## Y2Pt3GaSi4 (P-4m2)
r2SCAN results
⟨ε2^inter⟩ (800–2500 nm): 24

## tetragonal TaPd12Sn3 (P4/mmm, No. 123)
r2SCAN results
⟨ε2^inter⟩ (800–2500 nm): 43

## tetragonal V2WFe (P4/mmm, No. 123)
r2SCAN results
⟨ε2^inter⟩ (800–2500 nm): 39

## orthorhombic Ta5Ru6Pd (Immm, No. 71)
r2SCAN results
⟨ε2^inter⟩ (800–2500 nm): 32

## orthorhombic Ta3AlC (Cmcm, No. 63)
r2SCAN results
⟨ε2^inter⟩ (800–2500 nm): 32

## orthorhombic Ni5PtAl6 (Cmmm, No. 65)
r2SCAN results
⟨ε2^inter⟩ (800–2500 nm): 9.0

## rhombohedral YNiAl4Ge2 (R-3m, No. 166)
r2SCAN results
⟨ε2^inter⟩ (800–2500 nm): 19

## trigonal FeCo2 (P-3m1, No. 164)
r2SCAN results
⟨ε2^inter⟩ (800–2500 nm): 13

## LaTa2Ir2 (I4/mmm)
r2SCAN results
⟨ε2^inter⟩ (800–2500 nm): 21

## CaInGa (C2/m)
r2SCAN results
⟨ε2^inter⟩ (800–2500 nm): 27

## Ti4NbAl3 (P4/mmm)
r2SCAN results
⟨ε2^inter⟩ (800–2500 nm): 41

## monoclinic NiPt3 (C2/m, No. 12)
r2SCAN results
⟨ε2^inter⟩ (800–2500 nm): 68

## tetragonal NbFe4Al3 (P4/mmm, No. 123)
r2SCAN results
⟨ε2^inter⟩ (800–2500 nm): 26

## tetragonal Ti2NiB2 (P4/mbm, No. 127)
r2SCAN results
⟨ε2^inter⟩ (800–2500 nm): 30

## hexagonal Y3RhIn5 (P-62m, No. 189)
r2SCAN results
⟨ε2^inter⟩ (800–2500 nm): 26

## In2TiTa2Se6 (C2/m)
r²SCAN+rVV10 results
⟨ε2^inter⟩ (800–2500 nm): 13